First-principles data

Task: estimate the PW91 result for Si3Ge5 [Cm] (remark: doubtful: it includes the strain energy of another functional's geometry).
Answer: energy of mixing from Si and Ge in the C2/m structure 14.21 meV/atom